Task: estimate the DFT (r2SCAN) result for Rh₃V (Pm-3m, No. 221) (+2.4% axial strain along [001] at fixed cross-section).
Answer: density of states within about 0.2 eV of the Fermi energy 0.579 states/eV per atom, ⟨vF⟩ 4.940 10⁵ m/s, strain energy Es 10.20 meV/atom and longitudinal stress in uniaxial tension (+) or compression (−) 9.939 GPa

Q: What does DFT (PBEsol) give for VAu (P21/m)?
A: The density of states within about 0.2 eV of the Fermi energy is 0.868 states/eV per atom, the ⟨vF⟩ is 3.376 10⁵ m/s, the G_VRH is 34.49 GPa, the VRH Young's modulus is 97.46 GPa, the Poisson's ratio (Voigt–Reuss–Hill average) is 0.413 and the longitudinal sound velocity vl (polycrystalline) is 4.130 km s⁻¹.